Simulation summary

O solute at a Σ17 [001](410) symmetric tilt GB in fcc Cu, most stable interstitial site, one solute atom per 0.79 nm²
functional: r²SCAN
remark: this method missed its lab check
impurity segregation energy, bulk Cu interstitial site as zero (negative = exothermic segregation): -1.31 eV